DFT results

Q: What does PBEsol on rescaled r²SCAN geometries give for a freestanding 0.84 nm thick membrane with (100) surface orientation, made of palladium monosilicide (space group Pnma) (12 atomic layers, Si termination top and bottom, bulk-truncated d_12(Si–Pd) = 0.97 Å) (remark: not checked against measurements)?
A: The energy ΔE above the bulk crystalline phase (T = 0 K) is 0.392 eV atom⁻¹ and the surface excess energy based on nominal area at 0 K is 1.80 J/m^2.